{"compound": "Na2ReI6", "system": "sheet", "method": "PBEsol", "net moment [μB per atom]": 0.33}
{"compound": "ordered SnS0.5Se0.5", "space_group": "Amm2, no. 38", "system": "two-dimensional structure, 1L", "method": "rev-vdW-DF2", "remark": "doubtful", "hole mass (harmonic mean over directions) [m_e]": 0.143}
{"compound": "CuAu-ordered GaAs0.5P0.5", "method": "PBE", "elastic Debye temperature [K]": 370.0}
{"compound": "MoO3-II", "space_group": "P21/m", "system": "N substituting for O (2-fold site), 16.7% N", "method": "LDA", "net spin moment of the cell [μB]": 0.967, "largest spin moment on one atom [μB]": 0.273}
{"compound": "Hf2TiSi3C6", "space_group": "P31m, no. 157", "method": "SevenNet-0 (machine-learned potential)", "energy of formation [eV per atom]": -0.25}
{"compound": "ordered Ge2.5Si0.5N4", "space_group": "F-43m, no. 216", "system": "neutral O_i, 28-atom supercell", "method": "r²SCAN", "computed widest gap near the Fermi level [eV]": 1.396, "computed gap between filled and empty levels [eV]": 1.396}
{"compound": "Sr2HfZrO6", "space_group": "I4/m", "method": "LAK", "computed band gap [eV]": 4.51}
{"compound": "alpha-cristobalite SiO2", "space_group": "P43212", "system": "(100) surface, 10.1 Å film", "method": "HSE06@PBE", "ionization potential [eV]": 8.21, "lab value": "SiO2 (amorphous): ionisation energy 9.4 eV"}
{"compound": "MgTiO3", "space_group": "C2/m", "system": "neutral O vacancy (5-fold site), 30-atom cell", "method": "r²SCAN", "computed widest gap near the Fermi level [eV]": 2.422, "computed gap between filled and empty levels [eV]": 0.729, "lab value": "undoped MgTiO3 (R-3): band gap 3.7 eV (298 K)"}
{"compound": "orthorhombic Ag3Sn", "system": "Cd_Ag (site 2 of 2), 1 in every 24 substituted", "method": "PBE", "remark": "doubtful", "substitution energy [eV]": 0.12}
{"compound": "ordered Zr0.5Hf0.5O2", "space_group": "P2/c, no. 13", "system": "(001) slab, slab thickness = 10.6 Å", "method": "HSE06@PBE", "electron affinity [eV]": 1.83}
{"compound": "LaIr2", "space_group": "Fd-3m", "system": "Cu substituting for Ir, 6.25% Cu", "method": "WC", "remark": "doubtful: the average over energy may be far from the value at the Fermi level itself, and can even change the other way", "density of states within about 0.4 eV of the Fermi level [states/eV per atom]": 0.696}
{"compound": "delta-HfN", "system": "C_N, 1 in every 16 substituted", "method": "r²SCAN", "density of states within about 0.4 eV of the Fermi level [states/eV per atom]": 0.278}
{"compound": "ScLuO3", "system": "(001)-oriented film, around 12 Å in thickness, indices relative to the ordered structure's axes, outermost O exchanged for S", "method": "PBE", "mean distance to the nearest neighbour [Å]": 2.159, "height between the outermost atoms [Å]": 11.85, "distance from a replaced site to the nearest atom of the rest of the film [Å]": 2.452}
{"compound": "ordered WSe0.5Te1.5", "space_group": "Pm, no. 6", "system": "two-dimensional structure, 2-layer-thick film", "method": "optB88-vdW", "cleavage energy [J/m²]": 0.35}
{"compound": "ZrGe3O8", "space_group": "Immm, no. 71", "system": "Nb_Ge (site 2 of 2), 1 in every 6 substituted", "method": "r²SCAN", "substitution energy [eV]": -2.89}
{"compound": "C54 TiSi2", "space_group": "Fddd, no. 70", "system": "(010) slab, slab thickness = 10.2 Å", "method": "PBEsol", "surface energy [J/m²]": 2.19}
{"compound": "ordered W0.5Mo0.5O3", "space_group": "Pmn21, no. 31", "method": "r²SCAN+rVV10", "hole mass (harmonic mean over directions) [m_e]": 1.728, "shear modulus (Hill average) [GPa]": 54.87, "Young's modulus (Hill average) [GPa]": 130.3}
{"compound": "LaSi2TaO8", "space_group": "I-4m2, no. 119", "method": "PBEsol", "hole mass (harmonic mean over directions) [m_e]": 1.226, "shear modulus (Hill average) [GPa]": 72.56, "Young's modulus (Hill average) [GPa]": 193.7, "elastic constant C11 [GPa]": 359.2, "elastic constant C12 [GPa]": 52.79}
{"compound": "PtPdSi2", "space_group": "Pmn21, no. 31", "system": "(100) slab, slab thickness = 7.2 Å", "method": "PBE", "work function [eV]": 4.78}
{"compound": "SnGeSeTe", "space_group": "Pmc21, no. 26", "system": "two-dimensional structure, 4-layer-thick film", "method": "rev-vdW-DF2", "cleavage energy [J/m²]": 0.52}
{"compound": "ordered Hf0.5Zr0.5S2", "space_group": "I-4m2, no. 119", "system": "(100) slab, slab thickness = 5.1 Å", "method": "MACE-MPA-0 (machine-learned potential)", "surface energy [J/m²]": 0.21}
{"compound": "La2Hf3CN4", "space_group": "R-3m, no. 166", "method": "PET-MAD-S 1.6 (machine-learned potential)", "bulk modulus [GPa]": 187}
{"compound": "Rb2CaZnF6", "space_group": "P4/mmm, no. 123", "system": "neutral V_F (next to 1 Zn), 30-atom supercell", "method": "PBEsol", "net spin moment of the cell [μB]": 1, "largest spin moment on one atom [μB]": 0.274}
{"compound": "zinc blende AlP", "space_group": "F-43m, no. 216", "system": "(110) slab, slab thickness = 11.6 Å", "method": "r²SCAN0", "computed smallest direct gap [eV]": 3.290, "lab value": "bulk AlP (zincblende, F-43m): smallest direct gap 3.63 eV (4 K, optical)"}
{"compound": "ordered Ge1.5Si1.5N4", "space_group": "R3, no. 146", "system": "neutral V_Ge, 28-atom host supercell, chemical potentials taken from the elemental phases", "method": "PBE", "defect formation energy [eV]": 7.85}
{"compound": "ordered Si0.5Ge0.5", "space_group": "I-4m2, no. 119", "system": "(100) slab, H-terminated 5.9 Å slab", "method": "PW91", "electron affinity [eV]": 3.22}
{"compound": "MoFe2B4", "space_group": "Immm", "method": "optB86b-vdW", "remark": "doubtful: it includes the strain energy of another functional's geometry", "energy of formation [eV per atom]": -0.42}
{"compound": "CdSc2O4", "space_group": "Fd-3m, no. 227", "system": "neutral Sc_Cd, 28-atom supercell", "method": "PBE0", "computed widest gap near the Fermi level [eV]": 4.618, "computed gap between filled and empty levels [eV]": 0.000}
{"compound": "Zn2SiO4-II", "system": "Sb_Si, 1 in every 4 substituted", "method": "LDA", "remark": "doubtful", "net spin moment of the cell [μB]": 0.408, "largest spin moment on one atom [μB]": 0.082}
{"compound": "TaWTeS3", "system": "two-dimensional structure", "method": "r²SCAN", "mean distance to the nearest neighbour [Å]": 2.475, "height between the outermost atoms [Å]": 3.477, "lattice constant a [Å]": 3.362, "lattice constant b [Å]": 5.815, "mean distance from S to its 3 nearest neighbours [Å]": 2.442, "mean distance from Te to its 3 nearest neighbours [Å]": 2.760}
{"compound": "InGaO3", "space_group": "R-3", "system": "(0001) surface, 9.4 Å film", "method": "PBEsol", "ionization potential [eV]": 6.45}